First-principles data

## [MoO2(C2H4NO2)(C2H5NO2)(OH)]⁰(aq), octahedral, singlet, ligand bound by 1 amine N and 2 carboxyl O, protonated at amine N; ligand, in any protonation state: glycinate
B3LYP-D4/C-PCM with 12 explicit outer waters results
Mo–O(ligand carboxyl) bond distance (mean): 2.181 Å
⟨r(Mo–N_amine)⟩: 2.338 Å
mean Mo–oxo bond distance: 1.708 Å
mean Mo–OH bond distance: 1.903 Å
number of hydrogen bonds donated to outer-sphere water molecules: 3
hydrogen-bond number NHB (donor: outer waters, acceptor: solute): 6

## InAl7N8 in Cm, interstitial B, an ordered alloy
hybrid DFT (HSE06) results
remark: a lower state may be missing; the host's gap may be too narrow; this method missed its lab check
charge-state transition level (0/-1) referenced to the VBM: 4.20 eV
charge-state transition level (0/-1) under the CBM: 0.35 eV

## zinc-blende GaP in F-43m, O on P's site, charge -1
DFT (r2SCAN) results
O self-force constant (same in all directions): 2.7 eV/Å²

## the aqueous cleavage of the Si-O bond of SiF3-OSi(OH)3 (a cluster model of SiO2) by HF2⁻, 3 further explicit waters, etchant at 1 mol/L, associative path
ωB97M-V/SMD//B3LYP-D4 results
remark: this method missed its lab check
Eel(reactant complex) − Eel(separated reactants): -61.7 kJ mol⁻¹
electronic energy of the first saddle point (Si–F bond making with H transfer) relative to the separated-reactant asymptote: -63.0 kJ mol⁻¹
ΔEel (separated reactants → INT1 adduct): -107.7 kJ mol⁻¹
electronic energy of the second transition state relative to the separated reactants (Si-F forms and H transfer): -90.0 kJ/mol
electronic energy ΔE of intermediate 2 (adduct) referenced to the free reactants: -123.0 kJ mol⁻¹
E_elec(TS3, H transfer) − ΣE_elec(isolated reactants): -125.6 kJ mol⁻¹